Simulation summary

PET-OMat-S (machine-learned potential) gives AgMg2GaSe4 (I-42m) an incompressibility of 47 GPa.